Simulation summary

## Σ49 (853)[-111] symmetric tilt grain boundary in bcc W
r2SCAN meta-GGA results
radius of the largest sphere that contains no nucleus: 2.12 angstrom

## amorphous Si3N4 with 4.3 NH2 and 4.3 NH per nm², reaction EtSH → SEt* + H* (by S-H scission, opening one of the surface's Si-N bonds; EtSH = ethanethiol), 1.16 nm² cell
rev-vdW-DF2//r2SCAN+rVV10 results
remark: r2SCAN+rVV10 missed its lab check on barriers; its edge-sharing tetrahedra may be unusually reactive; one patch of a glass that a learned potential made; the slab has a lower form
activation barrier from the adsorbed state: 0.69 eV
transition-state energy referenced to the reactants at infinite separation: 0.07 eV

## reaction Ru(cymene)(chd)* + O* → Ru(cyclo[C(C(CH3)2)CHCHC(CH3)CHCH])(chd)* + OH* on Ru(10-11), chd: 1,3-cyclohexadiene, cymene: p-cymene
harmonic transition-state theory on r2SCAN+rVV10//rev-vdW-DF2 results
remark: the same calculation in rev-vdW-DF2 missed its lab check on barriers
200 °C forward rate constant per site at unit coverages, log10(k/s⁻¹): -1.5
300 °C forward rate constant per site at unit coverages, log10(k/s⁻¹): 1.0
400 °C forward rate constant per site at unit coverages, log10(k/s⁻¹): 2.7
common logarithm of the rate constant of the back reaction in s⁻¹ per site, at 300 °C and unit coverages: -24.0

## 4H-SiC in P63mc, Ru migration by the interstitial mechanism, path: the lowest for long-range travel within one plane, charge +2
DFT (PBEsol) results
remark: a rival form or path lies close; not checked against measurements
pressure derivative of the migration barrier, dE_m/dP: 5.8 Å³
biaxial strain sensitivity of the activation energy for migration, (001) plane, tension positive: -74 meV/%
min. dE_m/dε over orientations (uniaxial stress ∥ [100], tensile ε > 0): -62 meV/%
max. dE_m/dε over orientations (uniaxial stress ∥ [100], tensile ε > 0): 12 meV/%

## In-Ga-Zn oxide (amorphous, 2:3:1 metal atomic ratio), In atom (bonded to 6 O; 3.89 Å from the defect) at an O vacancy (charge 0; the missing O was bonded to 1 In and 2 Ga; nearest metals Ga at 1.5 Å, Ga at 1.5 Å, In at 2.3 Å, Ga at 2.7 Å and Ga at 3.5 Å)
r2SCAN meta-GGA results
remark: not checked against measurements; a learned potential made the glass; with the core hole its sign may differ
initial-state In 1s core-level shift (CLS) from the mean In binding energy in the defect-free film: -0.05 eV
initial-state In 1s core-level binding energy shift relative to the same atom in the defect-free structure: -0.01 eV

## TiN/Al0.67Sc0.33N/TiN stack in short circuit ((0001)-oriented wurtzite film, N-terminated (111) electrodes), 8-cation-layer film, minority cations ordered in zigzag chains, NaCl-type TiN electrodes strained to the film's lattice, monodomain, sharp interfaces
RPBE on r2SCAN+rVV10 geometries results
remark: the same calculation in HSE06 missed its lab check; the electrode is strained by up to 5.6%
n-type SBH (polarization away from the interface): 2.24 eV
electron Schottky barrier height with polarization pointing toward the interface: 2.25 eV
φ_Bp at the interface where P points from the electrode into the film: 0.69 eV
φ_Bp at the interface where P points from the film into the electrode: 0.69 eV

## gaseous HfI2, name: hafnium diiodide
r2SCAN-D4//ωB97X-D3(BJ) results
remark: not checked against measurements
vertical IP: 7.75 eV
IE_ad: 7.08 eV
EA_ad: 1.37 eV

## gas-phase dissociative ionization e⁻ + GaMe(hfac) → Ga(hfac) + CH3⁺ + 2 e⁻, hfac: hexafluoroacetylacetonato
r2SCAN-D4//ωB97X-D3(BJ) results
remark: not checked against measurements
thermodynamic energy threshold E_thr at 0 K: 11.55 eV

## gaseous Cr(CO)5, name: pentacarbonylchromium
binary-encounter-Bethe (BEB) theory on Hartree-Fock orbitals with an ωB97M-V threshold results
remark: not checked against measurements; its ionization threshold is unsure; Hartree-Fock's electronic state may differ from DFT's
k_ion (Maxwellian electrons, k_BT = 2 eV): 3.8e-16 m³/s
k_ion (Maxwellian electrons, k_BT = 3 eV): 2.4e-15 m³/s
k_ion (Maxwellian electrons, k_BT = 5 eV): 1.5e-14 m³/s
k_ion (Maxwellian electrons, k_BT = 10 eV): 8.3e-14 m³/s

## HfO2:Ba,Nb (3.12 and 6.25 cat%, respectively) in the monoclinic P21/c phase, fully relaxed Hf29Nb2BaO64 supercell, one special quasi-random structure
HSE06 hybrid DFT results
remark: not checked against measurements
average high-frequency dielectric constant ε_∞: 4.36

## wz-GaN with a cation-site La concentration of 8.33%, film orientation (0001), 0% biaxial strain, single quasi-random Ga44La4N48 supercell, lowest unconstrained path located for switching 48 formula units
DFT-LDA results
remark: not checked against measurements
ferroelectric switching barrier: 89.0 meV per formula unit

## reaction SiCl* → Cl* + Si* on Ru/Si-terminated CsCl-type RuSi(110)
optB88-vdW//rev-vdW-DF2 results
remark: the same calculation in rev-vdW-DF2 missed its lab check
intrinsic activation energy of the surface step, from the adsorbed reactant: 0.79 eV